DFT results

When rhombohedral BaAl₂TiO₆ in R32, No. 155 is calculated with DFT (PBEsol), the volume per atom is 10.8 Å3/atom.
We ran PET-OMAD-S (machine-learned potential) on cubic Ti₂C and found that its volume per atom is 13.0 Å3/atom.